Calculations on AgZn₂GaS₄ (I-42m) with HSE06 yield a calculated lowest direct bandgap of 2.72 eV and a calculated band gap in the presence of spin-orbit coupling of 2.71 eV. Calculations on Ca₁₀Si₃O₁₂(SO₄)₃F₂ (P-6) with HSE06 yield a calculated lowest direct bandgap of 6.36 eV. Calculations on rock-salt calcium monosulfide with HSE06 yield a calculated lowest direct bandgap of 4.32 eV. Experiment gives CaS (Fm-3m) a smallest direct gap of 5.3 eV. With HSE06, we obtain for Mg₂GeSiP₄ (I-4) a calculated lowest direct bandgap of 2.10 eV. Calculations on antifluorite dipotassium telluride with HSE06 yield a calculated lowest direct bandgap of 2.98 eV. Calculations on Ba₃Si₆O₉N₄ (P3) with HSE06 yield a calculated lowest direct bandgap of 6.33 eV. Calculations on Al2GeTe (I-42d) with HSE06 yield a calculated lowest direct bandgap of 1.63 eV and a calculated band gap in the presence of spin-orbit coupling of 1.47 eV. With HSE06, we obtain for Na₂ZrGe₂O₇ (P-1) a calculated lowest direct bandgap of 5.65 eV. With HSE06, we obtain for In₂AsP (P-4m2) a calculated lowest direct bandgap of 0.89 eV. Calculations on potassium sodalite (K₄Al₃Si₃O₁₂Cl) with HSE06 yield a calculated lowest direct bandgap of 6.30 eV. Calculations on cubic antiperovskite Mg₃PN with r²SCAN yield a calculated lowest direct bandgap of 2.20 eV. Calculations on calcium sulfhydrate (Ca(SH)₂) (P-3m1) with HSE06 yield a calculated lowest direct bandgap of 5.06 eV. Calculations on monoclinic LiYO₂ with HSE06 yield a calculated lowest direct bandgap of 5.79 eV, a calculated band gap in the presence of spin-orbit coupling of 5.79 eV, a ρ_calc of 4.11 g cm⁻³ and an energy above the convex hull of competing phases of 11 meV per atom. In the lab, LiYO2 (phase not stated) shows a density of 4.12 g/cm³. With HSE06, we obtain for wurtzite lithium bromide a calculated lowest direct bandgap of 6.21 eV. Experimentally, LiBr (rock salt, Fm-3m) has a band gap of 7.6 eV (mostly low-temperature values). Calculations on Ca₂C₃ (C2/m) with HSE06 yield a calculated lowest direct bandgap of 1.99 eV. With HSE06, we obtain for fluorite-type radium difluoride a calculated lowest direct bandgap of 8.16 eV and a calculated band gap in the presence of spin-orbit coupling of 7.62 eV.